Calculated properties

| Compound | System | Functional | Remark | Result |
|---|---|---|---|---|
| amorphous 55.5In₂O₃·26.4Ga₂O₃·18.2SnO₂ | - | r2SCAN+rVV10 | a learned potential made the glass; this method failed its lab check; its conductivities tend to be low | harmonic (Allen-Feldman) thermal conductivity at 100 K 0.430 W/(m·K); harmonic (Allen-Feldman) thermal conductivity at 150 K 0.565 W/(m·K); harmonic (Allen-Feldman) thermal conductivity at 200 K 0.658 W/(m·K); harmonic (Allen-Feldman) thermal conductivity at 250 K 0.721 W/(m·K); harmonic (Allen-Feldman) thermal conductivity at 400 K 0.818 W/(m·K); harmonic (Allen-Feldman) thermal conductivity at 500 K 0.846 W/(m·K) |
| amorphous SnO2 | C on O's site, mean over sites, Fermi level at the valence band's top, against graphite and O2 molecules | r2SCAN | the same calculation in HSE06 failed its lab check; a learned potential made the glass; only 1 of 6 sites gave a value | E_form for charge state +1 3.99 eV |
| a-La₀.₂₉Hf₀.₂₆Al₀.₂₄Zr₀.₂₁O₁.₅₈₃N₀.₁₀₁ | - | r2SCAN+rVV10 | a learned potential made the glass; this method failed its lab check; its conductivities tend to be low | Allen–Feldman (AF) thermal conductivity at T = 300 K 0.787 W/(m·K); thermal diffusivity (300 K) 0.340 mm²/s |
| a-Hf₁₆.₆₇Si₁₆.₆₇O₆₆.₆₇ | Ti replacing Si, site-to-site average | HSE06 | this method missed its lab check; a learned potential made the glass | vertical charge transition level above the VBM, charge -1 to 0 3.27 eV; -1 → 0 charge transition level below the conduction band bottom, atoms fixed in the relaxed structure of charge state -1 2.66 eV; vertical charge transition level above the VBM, charge -2 to -1 3.12 eV; -2 → -1 charge transition level below the conduction band bottom, atoms fixed in the relaxed structure of charge state -2 2.84 eV |
| a-Ge₃₀Se₇₀ | - | HSE06 | a learned potential made the glass | calculated energy gap excluding band tails 2.403 eV |
| amorphous 85La₂O₃·15Al₂O₃ | - | r2SCAN+rVV10 | a learned potential made the glass | cv (harmonic, 100 K) 0.180 J g⁻¹ K⁻¹; cv (harmonic, 150 K) 0.252 J g⁻¹ K⁻¹; cv (harmonic, 200 K) 0.300 J g⁻¹ K⁻¹; cv (harmonic, 250 K) 0.332 J g⁻¹ K⁻¹; cv (harmonic, 300 K) 0.354 J g⁻¹ K⁻¹; cv (harmonic, 400 K) 0.381 J g⁻¹ K⁻¹ |
| amorphous 83.5Al₂O₃-16.5HfO₂ (mol%) | - | r2SCAN with HSE06's shift | a learned potential made the glass | calculated Tauc-plot optical bandgap 6.012 eV; n (λ = 633 nm) 1.724 |
| amorphous 56GeO₂·44TiO₂ | - | r2SCAN | a learned potential made the glass | static relative permittivity εr 10.857 |
| amorphous Si20Ge14Se50S16 | - | r2SCAN+rVV10 | a learned potential made the glass | cv (harmonic, 100 K) 0.232 J g⁻¹ K⁻¹; cv (harmonic, 150 K) 0.292 J g⁻¹ K⁻¹; cv (harmonic, 200 K) 0.329 J g⁻¹ K⁻¹; cv (harmonic, 250 K) 0.353 J g⁻¹ K⁻¹; cv (harmonic, 300 K) 0.368 J g⁻¹ K⁻¹; cv (harmonic, 400 K) 0.386 J g⁻¹ K⁻¹ |
| amorphous 35.3La₂O₃-33.1SiO₂-23ZrO₂-8.6Sc₂O₃ (mol%) | - | r2SCAN+rVV10 | a learned potential made the glass; this method failed its lab check; its conductivities tend to be low | harmonic (Allen-Feldman) thermal conductivity at 100 K 0.390 W/(m·K); harmonic (Allen-Feldman) thermal conductivity at 150 K 0.524 W/(m·K); harmonic (Allen-Feldman) thermal conductivity at 200 K 0.615 W/(m·K); harmonic (Allen-Feldman) thermal conductivity at 250 K 0.677 W/(m·K); harmonic (Allen-Feldman) thermal conductivity at 400 K 0.773 W/(m·K); harmonic (Allen-Feldman) thermal conductivity at 500 K 0.803 W/(m·K) |
| amorphous Zr₆₈P₁₉Si₈Pt₅ alloy | - | r2SCAN | a learned potential made the glass; this method failed its lab check | κ_total(600 K) 8.00 W/(m·K) |
| amorphous 43.9Nb₂O₅-37.4SiO₂-18.7ZrO₂ (mol%) | - | r2SCAN+rVV10 | a learned potential made the glass; the cells have voids | amorphous limit of thermal conductivity (Cahill–Pohl) at 300 K 0.85 W/(m·K); high-temperature k_min from the Cahill model 0.94 W/(m·K); longitudinal wave velocity 4.74 km/s; shear wave speed 2.68 km/s |
| a-Ge₄₈Sn₁₃Te₂₃Se₁₆ | - | r2SCAN+rVV10 | a learned potential made the glass | mass density 5.44 g/cm^3 |
| amorphous 87.6ZnO·12.4In₂O₃ | - | r2SCAN+rVV10 | a learned potential made the glass; this method failed its lab check; its conductivities tend to be low | harmonic (Allen-Feldman) thermal conductivity at 100 K 0.459 W/(m·K); harmonic (Allen-Feldman) thermal conductivity at 150 K 0.583 W/(m·K); harmonic (Allen-Feldman) thermal conductivity at 200 K 0.665 W/(m·K); harmonic (Allen-Feldman) thermal conductivity at 250 K 0.719 W/(m·K); harmonic (Allen-Feldman) thermal conductivity at 400 K 0.799 W/(m·K); harmonic (Allen-Feldman) thermal conductivity at 500 K 0.821 W/(m·K) |
| a-Si₀.₆Al₀.₃₂Zr₀.₀₈O₀.₇₁₈N₀.₇₄₈ | - | r2SCAN+rVV10 | a learned potential made the glass | cv (harmonic, 500 K) 0.897 J g⁻¹ K⁻¹; cv (harmonic, 600 K) 0.955 J g⁻¹ K⁻¹ |
| amorphous Al43Y38Hf19 oxide | - | r2SCAN | a learned potential made the glass | static relative permittivity εr 13.887 |
| amorphous 38.5Ta₂O₅-46.2TiO₂-15.4Bi₂O₃ (mol%) | - | r2SCAN+rVV10 | a learned potential made the glass | electronic dielectric constant 4.99; total static dielectric constant 29.6 |
| a-Na₂₂.₂₂Si₂₂.₂₂O₅₅.₅₆ | Ti replacing Si, site-to-site average | HSE06 | this method failed its lab check; a learned potential made the glass; HSE06 spreads holes too much in silica | U_eff = E(q+1) + E(q−1) − 2E(q) at q = -1 1.10 eV |
| amorphous 26.6In₂O₃·41.8ZnO·31.6SnO₂ | - | r2SCAN+rVV10 | a learned potential made the glass | electronic dielectric constant 4.42; total static dielectric constant 16.9 |
| amorphous Zr52.5Cu17.9Ni14.6Al10Ti5 | - | r2SCAN | a learned potential made the glass | cv (harmonic, 500 K) 0.335 J g⁻¹ K⁻¹; cv (harmonic, 600 K) 0.337 J g⁻¹ K⁻¹ |
| amorphous Si69La25Zr6 oxide | - | r2SCAN+rVV10 | a learned potential made the glass | cv (harmonic, 500 K) 0.658 J g⁻¹ K⁻¹; cv (harmonic, 600 K) 0.694 J g⁻¹ K⁻¹ |
| amorphous 74.3TiO₂-13.8Ta₂O₅-6Sc₂O₃-6ZrO₂ (mol%) | - | r2SCAN+rVV10 | a learned potential made the glass; this method failed its lab check; its conductivities tend to be low | harmonic (Allen-Feldman) thermal conductivity at 100 K 0.433 W/(m·K); harmonic (Allen-Feldman) thermal conductivity at 150 K 0.635 W/(m·K); harmonic (Allen-Feldman) thermal conductivity at 200 K 0.785 W/(m·K); harmonic (Allen-Feldman) thermal conductivity at 250 K 0.894 W/(m·K); harmonic (Allen-Feldman) thermal conductivity at 400 K 1.07 W/(m·K); harmonic (Allen-Feldman) thermal conductivity at 500 K 1.13 W/(m·K) |
| amorphous 85.7SiO₂-14.3La₂O₃ (mol%) | - | r2SCAN+rVV10 | a learned potential made the glass | cv (harmonic, 500 K) 0.681 J g⁻¹ K⁻¹; cv (harmonic, 600 K) 0.719 J g⁻¹ K⁻¹ |
| amorphous Ti₆₉Al₂₅B₆ alloy | - | r2SCAN | a learned potential made the glass; some cells are partly ordered; not converged | thermopower S at T = 300 K 2.9 uV/K |